| crystal | space group | system | method | result |
|---|---|---|---|---|
| monoclinic Cs$_3$NpO$_2$Cl$_4$(001) | C2/c, No. 15 | top layer half a layer of Cs, then CsOCl, from the bulk band edges | HSE06 | electron affinity 1.18 eV |
| ZnAl2Te4 | I-4 | Mg on Al's site, site 2b at 0 0 0.5 | r²SCAN+rVV10 with HSE06 band edges | transition level above valence band (0/-1) 0.09 eV; transition level below conduction band (0/-1) 2.35 eV |